First-principles data

Calculations on ClHg$_2$In (Cmcm, no. 63) with r²SCAN+rVV10 (remark: elastically unstable) yield a theoretical density of 8.57 g/cc. With DFT (r2SCAN), we obtain for Al$_{12}$MnNi (Amm2, no. 38) a theoretical density of 3.46 g/cc. Calculations on Cu$_2$LaY$_2$ (P4/mbm, no. 127) with DFT (r2SCAN) (remark: elastically unstable) yield a theoretical density of 6.04 g/cc. With DFT (r2SCAN), we obtain for MnOS$_6$Y$_4$ (P6$_3$mc, no. 186) a theoretical density of 4.39 g/cc. Calculations on Ge$_3$Sr$_2$ (Cmcm, no. 63) with DFT (r2SCAN) (remark: elastically unstable) yield a theoretical density of 4.80 g/cc. With DFT (r2SCAN), we obtain for In9Ga2Bi (P4/mmm) (remark: elastically unstable) a theoretical density of 7.46 g/cc. Experimentally, U3Si (I4/mcm) has a density of 15.58 g/cm³ (body-centered tetragonal, X-ray diffraction). With DFT (r2SCAN), we obtain for U3Si (I4/mcm) a theoretical density of 16.2 g/cc. Calculations on Ba$_2$In$_3$Pt$_4$Zn (P$\bar{4}$m2, no. 115) with DFT (r2SCAN) yield a theoretical density of 10.2 g/cc. With DFT (r2SCAN), we obtain for Ir$_3$La$_2$MgSn$_4$ (P$\bar{4}$m2, no. 115) a theoretical density of 9.88 g/cc. Experimentally, S2Zr (C6 (CdI2 type), P-3m1) has a density of 3.87 g/cm³ (298 K). Calculations on S$_2$Zr (P6$_3$/mmc, no. 194) with r²SCAN+rVV10 (remark: elastically unstable) yield a theoretical density of 3.44 g/cc. With DFT (r2SCAN), we obtain for ordered Ba$_{0.75}$Sr$_{0.125}$Ca$_{0.125}$ (Amm2, no. 38) (remark: elastically unstable) a theoretical density of 3.18 g/cc. Calculations on La$_3$O$_{21}$Ru$_3$Sr$_8$ (P1, no. 1) with DFT (r2SCAN) yield a theoretical density of 5.59 g/cc.